formula  symmetry  system  theory  shear modulus [GPa]  Young's modulus [GPa]  expt.
GdPd2Al3 intermetallic  #191  -  DFT (r2SCAN)  67.5  171  -
Cs3Ag4C16Cl7  #6  -  r²SCAN+rVV10  36  90  -
beryllium manganese oxide (BeMnO3)  #167  -  r²SCAN+U  150  372  -
magnesium titanium boride (Mg3Ti2B10)  #191  -  DFT-PBE  144  340  -
cerium mercury fluoride (CeHgF6)  #11  without spin polarization  DFT (r2SCAN)  26.4  70.3  -
lanthanum titanium oxide (La3Ti4O12)  #204  -  DFT-PBE  95  243  -
Cu4CrTeBr6  I-4m2  -  r²SCAN+U  8  21  -
lanthanum ruthenium germanide (LaRu2Ge2)  #139  -  DFT (r2SCAN)  66  168  -
KNi2AlO6  R-3  -  r²SCAN+rVV10  43  109  -
CsNa2Au3Bi2 intermetallic  #164  -  r²SCAN+rVV10  13  34  -
ReOs6 intermetallic  #62  -  DFT (r2SCAN)  274  678  -
lithium yttrium phosphide (Li3YP2)  #164  -  DFT (r2SCAN)  56.2  131  -
LiGa4 intermetallic  #87  -  DFT-PBE  14  37  -
Pd4Bi intermetallic  #87  -  DFT-PBE  24.9  70  -
EuPt2  Fd-3m  -  DFT (r2SCAN)  62  164  -
barium rhodium iridium nitride (Ba2RhIrN2)  #139  -  r²SCAN+rVV10  43  111  -
lithium magnesium chloride (Li2MgCl4)  #74  -  DFT (r2SCAN)  14.4  38  -
potassium lanthanum telluride (KLaTe2)  #166  -  r²SCAN+rVV10  17  43  -
Au2CdBi intermetallic  #187  -  DFT (r2SCAN)  19  53  -
LiScO2  R-3m  -  DFT (r2SCAN)  70  176  -
Ti6InPb  Fm-3m  no spin  DFT (r2SCAN)  52  136  -
TlCa2SbTe4  #160  -  DFT (r2SCAN)  18  44  -
TaOsIrBe  F-43m  -  DFT (r2SCAN)  138  356  -
CrThO4(IO3)2  P212121  -  r²SCAN+rVV10  26  66  -
cubic perovskite thallium cadmium trifluoride  -  -  DFT (r2SCAN)  23  62  shear modulus = 22.8 GPa
Fe3Ni5Si6B2  P1  -  DFT (r2SCAN)  112  288  -
LaHg2 intermetallic  #191  -  DFT (r2SCAN)  22  58  -
yttrium nickel boride (YNiB4)  #65  -  DFT (r2SCAN)  152  365  -
Mg3Hf2Nb2S8  Cm  -  DFT (r2SCAN)  71  172  -
cobalt iridium boride (CoIrB2)  #26  -  DFT (r2SCAN)  104.5  283  -
NaIn2GaF6  Fm-3m  -  DFT (r2SCAN)  10.9  31  -
BaSrOs2O6  P4/mmm  -  DFT (r2SCAN)  95  246  -